tetragonal TiRuAgAl (#119) / AM05 / calculated band gap: 0.00 eV
orthorhombic La2NiGaSi2 (#44), (100) slab, 6.2 Å slab / HSE03 / calculated band gap: 0.00 eV
rhombohedral Zr6Mn7 (#166), (10-11) slab, 4.2 Å slab / HISS / calculated band gap: 0.00 eV
trigonal MgHgTe2 (#156), (11-20) slab, 9.2 Å slab / HSE06 hybrid DFT / calculated band gap: 2.14 eV
tetragonal BaPt2Al2 (#139), (100) slab, 8.5 Å slab / HSE06 hybrid DFT / calculated band gap: 0.00 eV
cubic Ba3MgO (#221) / GGA-PBEsol / calculated band gap: 0.00 eV
BaGa2Se4 (Cccm) / DSH / calculated band gap: 3.50 eV
NiAu5, (100) film, about 13 Å thick ({100} on the underlying tetragonal axes), with Zn for the outermost Au / HSEsol+SOC / calculated band gap: 0.00 eV
vacancy-ordered double perovskite Rb2ZrCl6, (111) slab, 17.5 Å slab / sX-LDA / calculated band gap: 4.66 eV
triclinic V3Cr6Mo3Ge4 (#1) / MS0 / calculated band gap: 0.00 eV
Nb2Au12ZnNi (I4/mmm) / r2SCAN meta-GGA / calculated band gap: 0.00 eV
trigonal RbK5As2 (#156) / r2SCAN meta-GGA / calculated band gap: 0.45 eV
tetragonal WRuNi2 (#123) / MS-B86bl / calculated band gap: 0.00 eV
tetragonal ScCoNiGe2 (#119) / HSE06 hybrid DFT / calculated band gap: 0.00 eV
V5Se4 (I4/m), (110) surface, 19.5 Å film / HSE06 hybrid DFT / calculated band gap: 0.00 eV
rhombohedral Ga3AlP3Sb (#160), (11-20) slab, 4.0 Å slab / r2SCAN+D4 / calculated band gap: 2.07 eV
tetragonal Sr2Zn3As2O2 (#139), (100) slab, 4.1 Å slab / HSE06 hybrid DFT / calculated band gap: 1.25 eV
NbRh2Al3, (110) film, about 8 Å thick (on the ordered crystal's own axes), with Ti for the outermost Al / HSE06 hybrid DFT / calculated band gap: 0.00 eV
MgBi2O4 (C2/m) / GGA-PBEsol / calculated band gap: 1.99 eV
trigonal Pd2Ag7 (#162), (10-10) slab, 17.0 Å slab / GAM / calculated band gap: 0.00 eV
orthorhombic Mn3PtNi4 (#65) / WC / calculated band gap: 0.00 eV
Co3CuAl2 (P4mm) / HISS / calculated band gap: 0.00 eV
monoclinic Ti3V2N4 (#12), (001) slab, 12.4 Å slab / PBEsol+DMFT / calculated band gap: 0.00 eV
orthorhombic Pt4CuAl3 (#69) / r2SCAN+SOC / calculated band gap: 0.00 eV
monoclinic YAl3O6 (#15) / HSE12s / calculated band gap: 6.63 eV
monoclinic CdHgSe2 (#8) / vdW-DF-cx / calculated band gap: 0.00 eV
MoNi2, (001) film, film thickness ~11 Å / DFT-LDA / calculated band gap: 0.00 eV
tetragonal CaLa2Cu2O6 (#139), (101) slab, 7.4 Å slab / HSEsol / calculated band gap: 0.00 eV
cubic Cs2ThI6 (#225), (111) slab, 20.6 Å slab / HSE06 hybrid DFT / calculated band gap: 4.11 eV
LaTiGe (P4/nmm) / HSE12s / calculated band gap: 0.00 eV
hexagonal YAuSi (#186) / DFT-LDA / calculated band gap: 0.00 eV
rhombohedral CoSe (#166), sheet, 4L / rMS-RPBEl / calculated band gap: 0.00 eV